Computed values

According to DFT-PBEsol, ZnCd2SSe2 [No. 36] (+1.2% uniaxial strain parallel to [100]) has an average electron effective mass of 0.09 m_e.
According to r2SCAN+rVV10, Ga3Al3S6TeSe2 [No. 8] ((001) in-plane biaxial strain of +1%) (remark: doubtful) has an average electron effective mass of 0.28 m_e.